First-principles data

Compound & Space group & Case & Functional & Remark & Result \\
\hline
Ga2O3 with an amorphous structure & - & Ga atom (bonded to 4 O at 1.80 to 1.93 Å), melt-quench model no. 1, without defects & LAK on r²SCAN geometries & such values missed their lab check; a learned potential made the glass & quadrupole coupling C_Q of ⁷¹Ga -17.3 MHz \\
H-covered 4H-SiC(0001) & - & neutral S atom on C's site, 0.98 nm² cell & HSE06-D3(BJ)//r²SCAN+rVV10 & r2SCAN+rVV10 missed its lab check & segregation energy from the sixth atomic layer to the second atomic layer (negative if favourable) -0.60 eV; segregation energy from the sixth atomic layer to the fourth atomic layer (negative if favourable) -0.17 eV \\
(101)-oriented α-cristobalite SiO2 capped with 4.9 NH2 per nm² of surface & - & MoCl5 adsorbed, 1.63 nm² periodic slab model & HSE06-D3(BJ)//r²SCAN+rVV10 & not checked against measurements; the slab has a lower form; the surface is metastable, as it has a lower form & molecular adsorption energy (negative if bound) -1.70 eV \\
β-silicon nitride & - & silicon vacancy (V(Si)), charge -1, spin 1/2, about C1 symmetry, nucleus: Si with 4 N at 1.73 to 1.74 Å, 3.92 Å from the atom with the most spin & DFT-HSE06 & the isotropic part lacks core polarization & isotropic ²⁹Si hyperfine coupling a 2.65 MHz; axial ²⁹Si hyperfine coupling b (A∥ = a + 2b) -0.50 MHz \\
dissociation of gaseous W(OH)2 into W(OH) and OH & - & - & CCSD(T)//ωB97X-D3(BJ) & not checked against measurements; a ground state's spin is unsure & bond dissociation energy at 0 K 5.35 eV \\
anatase titania & I41/amd & molybdenum in an interstitial position (Mo(i)) & r²SCAN with HSE06 band edges & a lower state may be missing; an unsure finite-size correction & zero phonon line (hole capture at charge +5) 1.95 eV; relaxation energy (hole capture at charge +5) 0.87 eV; mean phonon energy (hole capture at charge +5) 76 meV; lower bound on the Huang Rhys factor (hole capture at charge +5) 11.4; classical barrier to nonradiative capture (hole capture at charge +5) 0.33 eV; emission width at 300 K (hole capture at charge +5) 0.64 eV \\
O + Cl system (two neutral atoms in free space) & - & lowest-energy state found, classical scattering from the repulsive branch, O incident on Cl at rest, as a function of laboratory energy & scalar-relativistic r²SCAN & not checked against measurements & nuclear stopping cross section (at 145 eV) 125 eV Å²; nuclear stopping cross section (at 435 eV) 223 eV Å²; nuclear stopping cross section (at 1451 eV) 314 eV Å²; nuclear stopping cross section (at 4354 eV) 374 eV Å² \\
gas-phase reaction In(nPr)Cl2 → InHCl2 + propene & - & - & ωB97M(2)//PBE0-D3(BJ) & not checked against measurements & activation enthalpy at 298 K (one step) 189.6 kJ/mol \\
gas-phase dissociative electron attachment e⁻ + Ni(CO)2(NMe3) → Ni(CO)2⁻ + NMe3 & - & - & r²SCAN-D4//ωB97X-D3(BJ) & not checked against measurements; the double hybrid and the other functionals disagree & thermochemical threshold energy at 0 K 0.46 eV \\
an isolated pair of neutral K and Fe atoms & - & lowest electronic state found, relative to the separate atoms & scalar-relativistic CCSD(T) & not checked against measurements & interaction energy (0.5 Å apart) 953.0 eV; interaction energy (0.6 Å apart) 530.8 eV; interaction energy (0.7 Å apart) 289.4 eV; interaction energy (0.8 Å apart) 167.6 eV; interaction energy (0.9 Å apart) 104.0 eV; interaction energy (1 Å apart) 67.63 eV \\
gas-phase electron-impact dissociative ionization e + MoO2H → Mo(O)H⁺ + O + 2e & - & - & r²SCAN-D4//ωB97X-D3(BJ) & not checked against measurements & thermochemical threshold energy at 0 K 14.69 eV \\
the gas-phase reaction Si(NMe2)3(OEt) → Si(NMe2)3(OH) + C2H4 & - & - & r²SCAN-D4//PBE0-D3(BJ) & not checked against measurements & reaction enthalpy at 298 K 64.8 kJ/mol \\
ferroelectric orthorhombic hafnia & - & silver replacing hafnium (Ag(Hf)), at the chemical-potential limit giving the lowest formation energy, Δμ(Ag) = 0 eV, Δμ(Hf) = -9.15 eV (elemental references) & r²SCAN with HSE06 band edges & not checked against measurements & formation energy with Fermi level at valence band top (charge +1) 3.26 eV; formation energy with Fermi level at valence band top (charge 0) 3.98 eV; formation energy with Fermi level at valence band top (charge -1) 5.32 eV; formation energy with Fermi level at valence band top (charge -2) 7.32 eV; formation energy with Fermi level at valence band top (charge -3) 10.35 eV; formation energy with Fermi level in mid gap 1.23 eV \\
2H-tungsten diselenide & - & hydrogen replacing selenium (H(Se)) & DD-RSH-CAM & this method missed its lab check & highest stable charge 1 e; lowest stable charge -1 e \\
In-Ga-Zn oxide (amorphous, 1:3:2 metal atomic ratio) & - & In atom (with a share of the trapped electrons; neighbours O at 2.13, 2.17 and 2.17 Å; nearest metal Ga at 2.63 Å; 3.52 Å from the defect) at interstitial H (charge -1; as a hydroxyl; nearest metals Zn at 2.6 Å, Ga at 2.6 Å, Ga at 2.7 Å, In at 3.3 Å and In at 3.3 Å) & LAK on r²SCAN geometries & such values missed their lab check, which had only other elements; a learned potential made the glass; metals trap two of the electrons, and in HSE06 such forms are almost never as stable as charge +1 & quadrupole coupling C_Q of ¹¹⁵In -356 MHz; field-gradient asymmetry η 0.70 \\
zinc-blende InAs & F-43m & Ti on In's site, charge +1, no free-carrier scattering, 1e20 defects/cm³ & PBEsol (partly with r²SCAN force constants) + T-matrix and Boltzmann transport & the same calculation in r2SCAN missed its lab check on dopants that give free carriers; the defect's scattering is probably a little low; the host's gap nearly or wholly closes in this functional & mean phonon-defect scattering rate from the force-constant change alone (0.5 THz) 0.22 ns⁻¹; mean phonon-defect scattering rate from the force-constant change alone (1 THz) 9.2 ns⁻¹; mean phonon-defect scattering rate from the force-constant change alone (1.5 THz) 49 ns⁻¹; mean phonon-defect scattering rate from the force-constant change alone (2 THz) 40 ns⁻¹ \\
MoCl5 adsorbed on Mo(110) with an Zn precoverage of 14.3 nm⁻² & - & periodic surface cell of 1.12 square nanometres & RPBE//rev-vdW-DF2 & the same calculation in rev-vdW-DF2 missed its lab check on clean surfaces & adsorption energy (negative if bound) -1.27 eV \\
an isolated pair of neutral Ni and Zn atoms & - & lowest electronic state found, relative to the separate atoms & scalar-relativistic PBE0 & not checked against measurements & interaction energy (2 Å apart) -0.075 eV; interaction energy (2.2 Å apart) -0.583 eV \\
NH3 adsorbed on bare W(110) & - & coverage 0.88 per nm², intact & RPBE & the same calculation in r2SCAN+rVV10 missed its lab check & adsorption energy (negative if bound) -0.78 eV \\
Mo-terminated A15 Mo3Al(001) / 7 atomic planes of N-terminated rock-salt TiN(111) / Mo-terminated A15 Mo3Al(001) junction & - & bottom-to-top order, commensurate at 3:10:3 surface unit cells, ≤3.1% strain, close-packed directions aligned & DFT-r2SCAN & an idealized interface; a lower structure may exist & net Bader charge per area of the lower Mo3Al 8.9 e/nm²; net Bader charge per area of the TiN -17.8 e/nm²; net Bader charge per area of the upper Mo3Al 8.9 e/nm² \\
gaseous MnF2⁻ & - & quintet, anion of: manganese difluoride & ωB97X-D3(BJ) & - & zero-point energy 0.083 eV \\
otherwise H-terminated Si(001)-(2×1) with rebonded SB steps & - & reaction PCl3(g) → PCl2* + Cl* (dissociative adsorption) at two neighbouring rebonded atoms at a step's foot (bare Si and bare Si), 4.73 nm² simulation cell & r²SCAN+rVV10 & - & length of the new P-Si bond in the product 2.30 Å; length of the new Cl-Si bond in the product 2.09 Å \\
displacement of one H2O from aqueous [ZrCl(H2O)7]³⁺ by Cl⁻ to form [ZrCl2(H2O)6]²⁺ & - & - & ωB97M-V/SMD//B3LYP-D4 with no outer waters & this method missed its lab check; the method's mean absolute error on like measurements is 8.1 log units & log10 of the binding constant at 25 °C 8.9; standard Gibbs energy of reaction at 25 °C -50.6 kJ/mol \\
4H-silicon carbide & - & arsenic-fluorine pair (As(Si)–F(i)), most stable configuration of each charge state & DFT-HSE06 & the pair may not be bound; not checked against measurements & transition level above valence band (+2/0) 0.51 eV; pressure coefficient of the transition level's height above the valence band (+2/0) -5 meV/GPa; pressure coefficient of the transition level's depth below the conduction band (+2/0) 7 meV/GPa \\